First-principles data

Formula & System & Theory & Remark & Result \\
\hline
H-covered Si(110) & reaction SiCl4(g) + H* → SiCl3* + HCl(g) (exchange with a surface group; the two bonds swap partners) at a surface Si atom, 1.25 nm² cell & r2SCAN+rVV10 & - & zero-point vibrational energy (ZPVE) correction to the barrier height, measured from the adsorbed state -0.09 eV; ZPE(TS) − ZPE(separated reactants) -0.08 eV; zero-point energy correction to the adsorption energy before reaction 0.01 eV; change in zero-point energy from the separated reactants to the separated products -0.04 eV \\
amorphous SiO2 with an OH coverage of 4.1 nm⁻² & etch step (*O)2SiF2 + HCl(g) → (*O)SiClF2 + *OH (HCl breaking the Si-O back bond; once the site has reacted with 1 HF), starting geometry around one Si atom: Si-F bonds of 1.57 and 1.58 Å, Si-O bonds of 1.59 and 1.61 Å, in a cell of 1.45 nm² & r2SCAN+rVV10 & one patch of a glass that a learned potential made; one site of one small amorphous model; the surface is metastable, as it has a lower form & ΔZPE of activation from the adsorbed state -0.02 eV; ΔZPE of the transition state relative to the separated reactants 0.03 eV; zero-point correction to the adsorption energy before reaction 0.05 eV; zero-point energy correction to the reaction energy, from separated reactants to product 0.12 eV \\